Simulation summary

Task: estimate the MACE-MPA-0 (machine-learned potential) result for MnRh5Au2 [I4/mmm] (remark: not the ground state).
Answer: average volume per atom 15.0 Å3/atom

Task: estimate the HSE06 result for CdZn6Se7 [R3m] (biaxially strained by -0.75% in the (0001) plane).
Answer: calculated electronic band gap 1.90 eV

Q: What does rev-vdW-DF2 give for ordered GaTe0.25Se0.75 [P6_3mc] ([1-100] axis strained uniaxially by +1%)?
A: The average volume per atom is 26.5 Å3/atom.

Q: What does HSE06 give for CoPtRh3Al3 [P4mm]?
A: The average volume per atom is 13.0 Å3/atom.

Task: estimate the r2SCAN result for Fe8Al2Si [C2/m] (AFM stacking of FM (010) layers) (remark: doubtful: it includes the strain energy of another functional's geometry).
Answer: relative energy vs. the run started from ferromagnetic order 192.7 meV per Fe atom

Task: estimate the PET-MAD-S 1.6 (machine-learned potential) result for CsBiH [C2/m].
Answer: heat of formation -0.27 eV per atom

Q: What does optB86b-vdW give for PuRu2Si2 [Fmmm] (+3.6% biaxial strain in the (001) plane, other dimensions held) (remark: not the ground state)?
A: The DOS within ~0.4 eV of EF is 1.697 states/eV per atom and the largest local magnetic moment (spin contribution) is 4.954 μB.

Q: What does r2SCAN give for Tl2RuCl2Br4 [C2/m] (-0.75% biaxial strain in the (010) plane)?
A: The largest Ru–ligand distance in the first coordination shell is 2.510 Å and the perpendicular strain ε⊥ along the (010) normal is 0.795 %.

Q: What does HSE06+D3(BJ) give for Mo3Se5Te [Cm]?
A: The calculated direct gap Eg,dir is 1.848 eV.

Q: What does PBEsol give for LaNbS4 [I4_1/a]?
A: The average volume per atom is 24.0 Å3/atom.

Task: estimate the PBEsol result for MgHg4Zn2S7 [Imm2].
Answer: hole eff. mass (directional harmonic avg.) 0.161 mₑ

Task: estimate the PBEsol result for D03 Fe3Ge.
Answer: calculated electronic band gap 0.00 eV

Q: What does mBEEF give for MgBeSi2As4 [I-4] (-3% biaxial strain in the (001) plane)?
A: The hole eff. mass (directional harmonic avg.) is 0.292 mₑ, the energy relative to the unstrained structure is 15.48 meV atom⁻¹ and the mean in-plane stress (negative in compression) is -4.047 GPa.

Task: estimate the r2SCAN result for ordered MgSe0.125Te0.875 [Pmm2].
Answer: hole eff. mass (directional harmonic avg.) 0.483 mₑ

Task: estimate the PBEsol result for Zr4C2SO [R-3m].
Answer: average volume per atom 13.7 Å3/atom

Q: What does PBEsol give for Sr6CSCl6 [P4/mmm]?
A: The average volume per atom is 28.3 Å3/atom.